First-principles data

Task: estimate the PBEsol0 result for MgZnSi₂N₄ in Pc, no. 7.
Answer: calculated largest energy gap near the Fermi level 5.706 eV and calculated E_LUMO − E_HOMO 5.706 eV